DFT results

Compound & System & Functional & a-axis length [Å] & c-axis length [Å] & Average distance from the dopant site to its 3 nearest neighbors [Å] & Relative change in volume per atom [%] \\
\hline
Janus SnSSe & arsenic dopant on a selenium site (AsSe), 16.7% As & rev-vdW-DF2 & 3.753 & 6.036 & 2.747 & -0.327 \\